## Ru₂AlSc (Fm-3m)
PET-OMAD-S (machine-learned potential) results
atomic volume: 14.5 Å³ per atom

## Li₂RbSbBr₆ (R-3), under biaxial strain of +1.6% in the (0001) plane
PET-MAD-S 1.6 (machine-learned potential) results
atomic volume: 35.0 Å³ per atom